Simulation summary

r2SCAN+rVV10 predicts that a shorted capacitor of wurtzite Al0.67Sc0.33N (0001) on Pt(111) and under Zr-ended ZrN(111) (8 cation planes thick, ordered alloy with zigzag chains of the rarer cation, fcc Pt and rock-salt ZrN strained to fit the film, abrupt single-domain model, at the bottom electrode) (remark: this method missed its lab check; includes any change in the interface's bonding) has a Φ<sub>n</sub>(P away from electrode) − Φ<sub>n</sub>(P toward electrode) of -0.58 eV and a screening length λ<sub>eff</sub> of -0.024 Å.
r2SCAN+rVV10 predicts that the reaction Al-N + HCl → Al-Cl + H-N of one molecule with one Al-N bond in amorphous-phase Al<sub>3</sub>O<sub>3</sub>N (at one 1.97 Å bond picked for a low transition state and for a low product, with the attacked Al bonded to 2 O and 2 N, and the leaving N to 4 Al at angles of 106°, 113° and 117° to the bond, before the molecule comes) (remark: a learned potential made the glass) has a partial charge of the attacked aluminum from Bader analysis of 2.45 e and an atoms-in-molecules (AIM) net charge of the leaving nitrogen of -2.40 e.
r2SCAN+rVV10 on rescaled rev-vdW-DF2 geometries gives Mo substituting for one Si atom at a depth of 3.3 Å in Ni/Si-terminated NiSi(010) (shortest axis b, longest axis c) (remark: the same calculation in rev-vdW-DF2 missed its lab check on pure metals) an E<sub>sub</sub> (Mo replacing Si, solid Mo and Si as references) of 2.15 eV and a segregation energy relative to the equivalent site 5.0 Å below the surface (negative if this site is favored) of -0.92 eV.
DFT-r2SCAN gives interstitial P in cubic La2O3 (space group Ia-3) a Bader charge of the P atom in charge state +5 of 3.88 e, a Bader charge of the P atom in charge state +3 of 2.31 e, a Bader charge of the P atom in charge state +1 of 0.87 e, a Bader charge of the P atom in charge state -1 of -0.50 e and a Bader charge of the P atom in charge state -3 of -1.62 e.